Simulation summary

PBEsol on rescaled r2SCAN geometries gives the substitutional Cu-Cu pair on Mo sites in molybdenum (Mo) (Im3̄m, #229) (supercell size: 108 sites) (remark: not checked against measurements; only an order of magnitude, with no vibrational entropy) a log10 of the equilibrium pairing constant (the pairs' concentration over the product of the lone atoms', all per host atom, in dilute solution at 100 °C) of 3.5 and a log10 of the equilibrium pairing constant (the pairs' concentration over the product of the lone atoms', all per host atom, in dilute solution at 400 °C) of 2.2.
RPBE predicts that bulk diffusion of Ga in Rh (remark: the same calculation in r2SCAN missed its lab check) has a migration barrier of the pair of substitutional Ga and a vacancy on Rh sites of 1.54 eV.
DD-r2SCAN predicts that B on C's site next to a vacancy of C in C (Fd-3m) (net spin 1 μB at charge 0 and 2 μB at charge -1) (remark: such values missed their lab check) has an emission width at 0 K (electron capture at charge 0) of 0.25 eV and an emission width at 0 K (hole capture at charge -1) of 0.25 eV.
DD-PBE0 on HSE06 geometries gives Sn on Hf's site next to Sn on Hf's site in monoclinic HfO2 (P21/c) (charge +1, spin 1/2, about C1 symmetry, nucleus: O with 2 Sn at 2.05 to 2.10 Å and 1 Hf at 2.10 Å, 2.7 Å from the atom with the most spin) an isotropic ¹⁷O hyperfine coupling a of -4.97 MHz, an axial ¹⁷O hyperfine coupling b (A∥ = a + 2b) of -8.47 MHz and a net spin on the atom (in its Voronoi cell) of 0.046 electrons.
PBE0-D3(BJ)//ωB97X-D3(BJ) predicts that the gas-phase formation of SiH(OCH₃)₃ and CH₄ from SiH(CH₃)(OCH₃)₂ and CH₃OH by protonolysis has a reaction enthalpy at 298 K of -107.6 kJ/mol.
PBEsol + non-self-consistent spin-orbit coupling on rescaled r2SCAN geometries gives an unsupported Ø 1.09 nm nanowire with [110] axial orientation, made of Al₃Ru₂ (I4/mmm, #139) (30-atom Al₁₈Ru₁₂ repeat unit, axial transport at 300 K) (remark: not checked against measurements; functionals differ widely on its moments; its moments gain little, and may vanish with more k-points) a ballistic conductance (Fermi level shifted by -0.2 eV) of 4.59 G₀, a ballistic conductance (Fermi level shifted by -0.1 eV) of 3.84 G₀, a ballistic conductance (Fermi level shifted by +0.1 eV) of 5.02 G₀ and a ballistic conductance (Fermi level shifted by +0.2 eV) of 5.47 G₀.
r2SCAN meta-GGA predicts that an O atom (neighbours Zn at 1.92 Å (which has 3 O), In at 2.06 Å (6 O), In at 2.09 Å (4 O); 2.63 Å from the defect) at an O vacancy (charge +2; the missing O was bonded to 3 In; nearest metals In at 2.4 Å, In at 2.5 Å, Zn at 2.8 Å, In at 3.2 Å and In at 3.4 Å) in amorphous indium zinc oxide with an atomic In:Zn ratio of 2:1 (remark: such values missed their lab check; a learned potential made the glass; the sign means little, as η is near 1) has a quadrupole coupling C_Q of ¹⁷O of 5.98 MHz and a field-gradient asymmetry η of 0.96.
HSE06//r2SCAN+rVV10 gives a hydroxyl-terminated MgO(111) slab (13.1 bridging OH/nm²) that has adsorbed 8.7 HCl/nm² (periodic surface cell, 0.92 nm² in area) (remark: a rebuilt layer, which a real surface needn't reach) a highest occupied level of the slab's upper half (relative to vacuum) of -7.79 eV.
HSE06 hybrid DFT gives an iron atom occupying a magnesium lattice site (Fe(Mg)) in CdMg₃Te₄ (P4̄3m, #215) (alloy with an ordered atomic arrangement) (remark: this method missed its lab check on levels) an emission width at 300 K (electron capture at charge +1) of 0.29 eV.
TASK gives near-interface N vacancy in Al₂O₃/Al₀.₂₅Ga₀.₇₅N(0001) (4.0 Å deep in Al₀.₂₅Ga₀.₇₅N, interface 1, Ga-face (0001) Al₀.₂₅Ga₀.₇₅N/Al₂O₃) (remark: one site in one model; shallow levels aren't counted) a stable charge with the Fermi level at the VBM of Al0.25Ga0.75N of 3 e and a stable charge with the Fermi level at the CBM of Al0.25Ga0.75N of -1 e.
binary-encounter-Bethe (BEB) theory on G0W0 levels//ωB97X-D3(BJ) gives gaseous AsMe2(NHMe) (name: dimethyl(methylamino)arsine) (remark: not checked against measurements) an electron-impact ionization rate coefficient (Maxwellian electrons, kT = 2 eV) of 6.1e-16 m³/s, an electron-impact ionization rate coefficient (Maxwellian electrons, kT = 3 eV) of 4.2e-15 m³/s, an electron-impact ionization rate coefficient (Maxwellian electrons, kT = 5 eV) of 2.5e-14 m³/s and an electron-impact ionization rate coefficient (Maxwellian electrons, kT = 10 eV) of 1.2e-13 m³/s.
rev-vdW-DF2 gives solid Ca(C14H23)2(thf) (C14H23 has SMILES CC(C)c1cc(C(C)C)c(C(C)C)[cH-]1) (hypothetical molecular crystal isostructural with its strontium counterpart, space group C2/c, 2 formula units per primitive cell) (remark: this method missed its lab check on differences between like compounds; this functional's sublimation energies depend on the pseudopotentials) a sublimation enthalpy at 298 K of 171.6 kJ/mol.